Computed values

formula, space group, case, method, result
ZrRuIrSi2, I-4m2, -, DFT (PBEsol), density of electronic states g(E) within roughly 0.2 eV on either side of the Fermi level 0.425 states/eV per atom; G_VRH 101.4 GPa; Young's modulus (Voigt–Reuss–Hill average) 262.9 GPa; elastic stiffness c11 348.0 GPa; elastic stiffness c12 158.9 GPa; elastic stiffness c13 138.2 GPa
hexagonal AlYZn4, #191, -, DFT (PBEsol), density of electronic states g(E) within roughly 0.2 eV on either side of the Fermi level 0.301 states/eV per atom; G_VRH 39.55 GPa; Young's modulus (Voigt–Reuss–Hill average) 102.8 GPa; elastic stiffness c11 160.9 GPa; elastic stiffness c12 66.80 GPa; elastic stiffness c13 47.69 GPa
trigonal ZrTiSnTe6, #156, -, HSE06+D3(BJ), density of electronic states g(E) within roughly 0.2 eV on either side of the Fermi level 0.234 states/eV per atom
tetragonal NbAg4, #87, -, BEEF-vdW, density of electronic states g(E) within roughly 0.2 eV on either side of the Fermi level 1.109 states/eV per atom
orthorhombic ZrCuInAl, #47, -, HSE06 hybrid DFT, density of electronic states g(E) within roughly 0.2 eV on either side of the Fermi level 0.274 states/eV per atom; mean Fermi velocity ⟨vF⟩ 7.139 10⁵ m/s
tetragonal SrZnPdGe2, #119, at the lattice parameters of SrMgPdGe2, r2SCAN meta-GGA, density of electronic states g(E) within roughly 0.2 eV on either side of the Fermi level 0.361 states/eV per atom; direction-averaged Drude plasma frequency 4.653 eV; basal-plane Drude plasma energy ħω_p 4.638 eV; unscreened plasma frequency along c 4.682 eV; ρ0λ averaged over transport directions 16.78 10⁻¹⁶ Ω m²; basal-plane ρλ 17.34 10⁻¹⁶ Ω m²
rhombohedral ordered AlP0.75Sb0.25, #160, -, DFT (PBEsol), density of electronic states g(E) within roughly 0.2 eV on either side of the Fermi level 0.047 states/eV per atom
tetragonal ScZrTi2P2, #107, -, r2SCAN+rVV10, density of electronic states g(E) within roughly 0.2 eV on either side of the Fermi level 0.681 states/eV per atom